First-principles data

Task: estimate the r2SCAN result for ordered ScIrGa1.5Al0.5 (Cm, no. 8).
Answer: V_zz at the Al nucleus 2.28 ×10²¹ V/m², EFG asymmetry parameter η at the Al site 0.20, magnitude of the Al quadrupole coupling constant 8.09 MHz and highest NQR transition frequency for Al 2.41 MHz

Q: What does r2SCAN give for Pd4Ca3P4 (Pmmm, no. 47)?
A: The ρλ along the worst axis is 33.6 ×10⁻¹⁶ Ω m².

Q: What does r2SCAN+U give for FeAgK2F6 (Fm-3m, no. 225)?
A: The n(F 2p) per atom summed over filled states is 5.7 and the centre of gravity of the occupied F 2p states with respect to the top of the valence band is -4.32 eV.

Task: estimate the r2SCAN+rVV10 result for PuSrTl2Se4 (P2/m, no. 10).
Answer: effective mass of holes at 8° to the ab-plane normal 0.60 m_0, b-axis hole mass m_h,b 1.0 m_0 and effective mass of holes at 8° to the a-axis 2.7 m_0

Q: What does r2SCAN+rVV10 give for UTb2K2S6 (C2/m, no. 12)?
A: The electron mass 2° off the a-axis is 13 m_0 and the b-axis electron effective mass is 26 m_0.

Q: What does r2SCAN+U give for Cu3B6O12·H2O (Fdd2, no. 43)?
A: The average Bader volume of Cu is 10.4 Å^3, the average Bader volume of H is 2.1 Å^3, the average Bader volume of B is 1.1 Å^3 and the average Bader volume of O is 11.3 Å^3.

Q: What does r2SCAN give for ZnRhF6 (P-31c)?
A: The V_zz at the F nucleus is 18.2 ×10²¹ V/m² and the EFG asymmetry parameter η at the F site is 0.13.

Q: What does r2SCAN+rVV10 give for NbAu3Te2Se2 (Cmm2, no. 35)?
A: The electron effective mass m_e* along the a direction is 0.50 m_0, the effective electron mass in the c direction is 0.59 m_0 and the b-axis electron effective mass is 0.88 m_0.

Q: What does r2SCAN+rVV10 give for NiLa10Sb5 (Pmc21, no. 26)?
A: The DOS at E_F with SOC is 0.89 per eV per atom.

Task: estimate the r2SCAN result for Cu4P3O12 (P-1, no. 2).
Answer: CBM effective mass 23.00 m_0

Q: What does r2SCAN give for Pt3TcPu2Si4 (P-4m2, no. 115)?
A: The DOS at E_F with SOC is 0.74 per eV per atom.

Q: What does r2SCAN give for Al3Pd2Ca4 (C2/m, no. 12)?
A: The modulus of elasticity in shear is 18.9 GPa, the Young's modulus is 49.0 GPa, the Poisson coefficient is 0.30, the density is 3.42 g/cm^3, the hydrostatic bulk modulus is 36.8 GPa and the universal elastic anisotropy (A_U) is 2.6.